At the HSE06 on r2SCAN geometries level, GaAs:Ge (F-43m, [Ge] = 1.4×10²¹ cm⁻³, 6.25% of the As sublattice) (non-SOC calculation, ordered array of neutral impurities, host at its undoped r2SCAN lattice constants) (remark: this method missed its lab check) shows a blue shift of the absorption edge of 0.545 eV, a hole conductivity effective mass of 0.411 m_0 and an unscreened plasma frequency of 2.15 eV.
According to HSE06 on r2SCAN geometries, InP (space group F-43m) doped with 6.1×10²⁰ cm⁻³ C occupying 3.12% of the P sublattice (ordered doping with neutral centers, lattice parameters constrained to undoped r2SCAN+rVV10 values, excluding spin-orbit coupling) (remark: this method missed its lab check) has an absorption-edge blueshift of the pristine host in the rigid-band approximation (RBA) at equivalent hole doping of 0.337 eV, a m_opt (pristine host, rigid-band model, equal hole density) of 0.496 m_0 and an unscreened plasma energy of the undoped host in the rigid-band approximation at the same hole concentration of 1.31 eV.